According to HSE, O-site Te (TeO) in monoclinic ZrO$_{2}$ (P2$_{1}$/c) (charge -1, spin 1/2, on the O site with 3 Zr at a mean 2.09 Å, about C1 symmetry, nucleus: Zr with 7 O at 2.04 to 2.39 Å and 1 Te at 3.41 Å, 4.12 Å from the atom with the most spin) (remark: hardly checked against measurements for such a metal; much of the isotropic part may be the PAW potential's error; the isotropic part is numerically unsure by about 3 MHz; the orbital term is left out, and may be large; the isotropic part lacks core polarization) has a smallest-magnitude principal value of the ⁹¹Zr hyperfine tensor of 1.39 MHz, an intermediate-magnitude principal value of the ⁹¹Zr hyperfine tensor of 2.87 MHz and an A(⁹¹Zr) principal value (largest in magnitude) of 4.49 MHz. At the r2SCAN ΔSCF on r2SCAN+rVV10 geometries level, an O atom (in C4H13N2O3Si; bonded to H and O; accepting an H bond from O, donating an H bond to O) of the adsorbed product of the step O-SiH(NMe2)2* + O3 → O-Si(NMe2)2(OOOH)* (earlier: SiH(NMe2)3 binds at O-H and loses NMe2 as HNMe2) on α-cristobalite SiO$_{2}$(101) slab with single (Q3) silanols at a coverage of 4.9 nm⁻² (coverage 0.61 per nm²) (remark: its lab check passed, but had no case like this; the product may have lower forms) shows an initial-state component of the O 1s binding energy shift with respect to the substrate line of 2.02 eV. At the GGA-PBEsol level, the ledge along [$\bar{1}$11] on the (211)-oriented surface of W (Im$\bar{3}$m) (unreconstructed, one layer high) (remark: the same calculation in r2SCAN+rVV10 missed its lab check; not converged with the slab's thickness or the k-mesh; depends on the convention for the terraces' area, here their perpendicular projection) shows an isolated-ledge energy per unit length extrapolated from vicinal surfaces with 6.7–15.6 Å wide terraces of 69.4 meV/Å. At the HISS level, H interstitial close to the Si(001)/Si$_{2}$N$_{2}$O interface (0.8 Å into the amorphous Si2N2O from interface 1, bonded to 1 Si at charge +1, bonded to 1 Si at charge -1) (remark: one site in one model; includes a wider rearrangement of the stack; the same calculation in HSE06 missed its lab check) shows a spacing of the (q/q−1) and (q+1/q) charge transition levels, U_eff = ε(q/q−1) − ε(q+1/q), at q = 0 of 0.28 eV. At the PBEsol ΔSCF on r2SCAN+rVV10 geometries level, a surface O atom (bonded to 3 Al, and to Si of the adsorbate; level with the adsorbate-free surface's top heavy atom; one of 3 alike) beside reacted SiCl2 (split into Si (on O) and 2 × Cl (on Al)) on pristine α-Al$_{2}$O$_{3}$(0001) (coverage 0.73 per nm²) (remark: its lab check passed, but had no case like this; other products may be lower) shows an E$_{B}$(O 1s) (adsorbate-free surface E$_{vac}$ = 0, calibrated to one experimental line) of 536.39 eV and an O 1s relative binding energy (substrate line set to zero) of 0.93 eV. According to HSE06 on r2SCAN geometries, an O atom (of a hydroxyl; neighbours Zn at 2.04 Å (which has 5 O), Zn at 2.08 Å (4 O), In at 2.26 Å (5 O); H at 0.989 Å; 0.99 Å from the defect) at interstitial H (charge -1; as a hydroxyl; nearest metals Zn at 2.4 Å, Zn at 2.5 Å, In at 2.7 Å, In at 2.9 Å and In at 3.0 Å) in amorphous 2:1:2 indium-gallium-zinc oxide (remark: such values missed their lab check; a learned potential made the glass; it may ionize in a larger cell; metals trap two of the electrons, and in HSE06 such forms are almost never as stable as charge +1; includes a lasting rearrangement of the glass) has a ¹⁷O quadrupolar coupling constant C_Q of -4.13 MHz and an EFG asymmetry parameter η of 0.48. According to G0W0@ωB97X-D3(BJ)//ωB97X-D3(BJ), gaseous IrCp(C2Me2)(CO) (name: (2-butyne)(carbonyl)(cyclopentadienyl)iridium) (remark: not checked against measurements) has a vertical ionization energy from occupied level 25 (counted from the HOMO, degenerate levels as one) of 24.7 eV, a vertical ionization energy from occupied level 26 (counted from the HOMO, degenerate levels as one) of 27.3 eV and a vertical ionization energy from occupied level 27 (counted from the HOMO, degenerate levels as one) of 33.3 eV. According to RPBE//rev-vdW-DF2, the elementary step MoO$_{2}$Cl$_{2}$* → MoOCl$_{2}$* + O* on C$_{2}$H$_{5}$-covered Mo(110) with 3.6 preadsorbed C$_{2}$H$_{5}$ per nm² (1.12 nm² cell) (remark: the layer rearranges into a higher form than its reference, and a lower one may exist; the top lies below the separated reactants or products) has an E$_{TS}$ − E(gas-phase reactant) of -2.35 eV and a ΔE$_{TS}$ relative to the clean surface (gas-phase reference for both) of 0.45 eV. According to r2SCAN+rVV10, sphalerite-structure GaN:(Li,Ta) with 4.17 at.% Li and 4.17 at.% Ta relative to all cations (stress-free, one quasi-random Ga44Li2Ta2N48 cell) (remark: the same calculation in HSE06 missed its lab check) has a calculated energy band gap (counting any defect levels) of 0.87 eV. According to r²SCAN, O interstitial in an amorphous Ga-Zn mixed oxide (Ga:Zn = 5:1 by moles of metal) (at a site where it rests at charge 0 as a peroxide ion, with O bonded to Ga at 1.98 Å, Zn at 2.02 Å, and O bonded to Ga at 1.89 Å, Zn at 2.06 Å) (remark: a learned potential made the glass; not checked against measurements, and a related check on crystals missed; one site in one model; includes a lasting rearrangement of the glass) has a (0/−2) CTL above the VBM of 0.86 eV. At the optB88-vdW//rev-vdW-DF2 level, Ir(cyclo[CH2CHCHCHCHCH])(MeCp) adsorbed on Ir(100) (remark: the same calculation in rev-vdW-DF2 missed its lab check; a bond is so stretched that an adsorbate may be little more than its pieces; an adsorbate's ring lies on the surface, and has nearly left its metal) shows a formation energy referenced to solid Ir and gas-phase CH$_{4}$ and H$_{2}$ of 8.58 eV. At the PBEsol (partly with r2SCAN force constants) + T-matrix and Boltzmann transport level, In-site Na (NaIn) in bixbyite In$_{2}$O$_{3}$ (Ia$\bar{3}$) (C2-symmetric In site, charge -2, no free-carrier scattering, 1e20 defects/cm³) (remark: the same calculation in r2SCAN missed its lab check on dopants that give free carriers; the defect's scattering is probably a little low; the change in the bonds probably reaches beyond the atoms calculated) shows a k$_{L}$ (T = 200 K) of 18.9 W/mK, a k$_{L}$ (T = 400 K) of 8.60 W/mK and a k$_{L}$ (T = 600 K) of 5.82 W/mK.